First-principles data

formula  symmetry  case  method  remark  result
Zn5C2Te  P-62m  -  PBE  -  atomic volume 17.1 Å3/atom
purple plague (AuAl2)  Fm-3m  under uniaxial strain of -1.5% in the [001] direction  PBEsol  without LO-TO splitting  ω_max(Γ) 279 cm^-1
ordered Si3.5Ge1.5C2  Cm  under uniaxial strain of -1.5% in the [001] direction  PBE+D3  -  atomic volume 14.1 Å3/atom
rutile SnO2  P42/mnm  +2.25% shear strain between [100] and [001]  PBEsol  -  direction-averaged hole mass m_h (harmonic mean) 1.378 m₀; energy relative to the unstrained structure 1.724 meV atom⁻¹; shear stress τ 2.001 GPa
rhombohedral ScF3  R-3c  lattice parameters set to InF3 values  GLLB-SC  -  theoretical band gap 11.41 eV
ordered Sn0.5Ge0.25Si0.25  Pmm2  +3% equibiaxial strain in (001), other strain components zero  r2SCAN+D3(BJ)  doubtful  density of electronic states g(E) within roughly 0.2 eV on either side of the Fermi level 0.044 states/eV per atom
La2PbGeO6  I4/m  -  AM05  -  theoretical band gap 1.61 eV
WO2  P6_3/mmc  -  HSE06@PBE  -  theoretical band gap 1.86 eV
ordered Hf0.5Ti0.5O2  C2/m  sheared by +4.5% between the [010] and [001] axes  PBE  -  energy relative to the unstrained structure 3.745 meV atom⁻¹; shear stress τ 2.058 GPa
Zn4S3Te  Cm  -  PBEsol  -  mean distance between the zinc site and the 4 closest atoms 2.402 Å
CoWP  Pnma  +1% biaxial strain in the (001) plane  PBE  -  energy relative to the unstrained structure 3.362 meV atom⁻¹; half-trace of the in-plane stress tensor (compression negative) 4.347 GPa
ordered Sn1.5Ge1.5N4  P-6  under uniaxial strain of +2% in the [1-100] direction  HSE06@PBE  -  theoretical band gap 1.92 eV
Lu3Mn3Ga2Si  P-6  opposite spins on successive (0001) layers  PBEsol  -  magnetization M 0.00 μB per atom
Fe2CuNi5  Pmmm  biaxially strained by +1% in the (001) plane  PW91  -  density of electronic states g(E) within roughly 0.2 eV on either side of the Fermi level 0.757 states/eV per atom; DOS spin polarization near E_F -53.97 %; max. atomic spin moment m_s 2.930 μ_B
B3AlAs2Bi2  Cm  -  PET-OMat-S (machine-learned potential)  without LO-TO splitting  ω_max(Γ) 596 cm^-1
SrPbTi2O6  P4mm  -  revPBE  doubtful  electron effective mass 0.68 m₀